Computed values

crystal & symmetry & case & measured & theory & VBM depth below vacuum [eV] \\
\hline
BCsH$_{4}$ & - & thin (001)-oriented layer, about 14 Å thick (on the ordered crystal's own axes), with F for the outermost H & - & PBEsol & 6.19 \\
AuSbSr$_{2}$(110) slab & Fm$\bar{3}$m & 13.7 Å film & - & r²SCAN+rVV10 & 3.29 \\
CrAlF6 & R-3 & (11-20) surface, 12.4 Å film & - & LDA & 7.80 \\
NiAs-type BaO(10$\bar{1}$0) slab & - & 16.2 Å film & BaO (Fm-3m): ionisation energy = 5 eV (photoemission threshold) & LDA & 2.20 \\
Al$_{5}$Ga$_{2}$N$_{7}$(001) slab & C2/m & 12.8 Å film & - & PBEsol & 5.20 \\
Sr3Bi2 & P-3m1 & (11-20) surface, 5.6 Å film & - & r2SCAN & 3.38 \\
CaO$_{4}$W(100) slab & I4$_{1}$/amd & 11.0 Å film & - & TASK & 7.87 \\
LiH2N & - & neutral H vacancy in a sheet, 48-atom cell & - & LAK & 4.71 \\